First-principles data

At the r2SCAN+rVV10 level, orthorhombic PtAg3SbTe4 [Pbca, orthorhombic] shows a total magnetic moment per atom of 0.00 μ_B/atom.
According to DFT-r2SCAN, Zr2Os3Zn [P63/mmc] has a total magnetic moment per atom of 0.25 μ_B/atom.
At the DFT-r2SCAN level, cubic Os2BaO6 [Fm-3m, cubic] shows a total magnetic moment per atom of 0.00 μ_B/atom.
According to DFT-r2SCAN, cubic ordered Ge0.5Si0.5H [P213, cubic] has a total magnetic moment per atom of 0.00 μ_B/atom.
At the r2SCAN+rVV10 level, orthorhombic SnMgSe [Imm2, orthorhombic] shows a total magnetic moment per atom of 0.00 μ_B/atom.
At the DFT-r2SCAN level, orthorhombic Pt8CrW3 [Fmmm, orthorhombic] shows a total magnetic moment per atom of 0.00 μ_B/atom.
At the DFT-HSE06 level, orthorhombic TiLa3O6 [Cmc21, orthorhombic] shows a total magnetic moment per atom of 0.10 μ_B/atom.
At the DFT-r2SCAN level, monoclinic MnCoNaRbSe3 [P21/c, monoclinic] (remark: the magnetic order is undecided) shows a total magnetic moment per atom of 0.29 μ_B/atom.
At the DFT-r2SCAN level, tetragonal Nb6BaK5O18 [P4/mmm, tetragonal] shows a total magnetic moment per atom of 0.00 μ_B/atom.
At the r2SCAN+U level, spinel CoFe2O4 [Fd-3m] shows a total magnetic moment per atom of 1.00 μ_B/atom. In experiments on it, the saturation moment per atom is 0.529 μB (spinel).
According to DFT-r2SCAN, orthorhombic Nb8C [Pmn21, orthorhombic] has a total magnetic moment per atom of 0.00 μ_B/atom.
According to DFT-r2SCAN, tetragonal VDyO4 [I41/amd, tetragonal] (remark: 4f moments left out) has a total magnetic moment per atom of 0.00 μ_B/atom.
According to DFT-r2SCAN, tetragonal Ga6CoO [P-4, tetragonal] has a total magnetic moment per atom of 0.00 μ_B/atom.
According to r2SCAN+rVV10, orthorhombic MnMgGeTe3 [Pmn21, orthorhombic] has a total magnetic moment per atom of 0.00 μ_B/atom.
At the vdW-DF3-opt2 level, orthorhombic CuAgSb2Te2S2 [Pmn21, orthorhombic] shows a total magnetic moment per atom of 0.00 μ_B/atom.
At the DFT-r2SCAN level, monoclinic Mn5Co2S8 [Cm, monoclinic] (remark: the magnetic order is undecided) shows a total magnetic moment per atom of 0.47 μ_B/atom.